LAK predicts that Mg1 Se4 V2 (Fd-3m) has a density of states N(E) averaged over approximately EF ± 0.4 eV of 0.610 states/eV per atom, a DOS spin polarization near EF of 99.69 % and a largest on-site spin moment of 1.991 Bohr magnetons.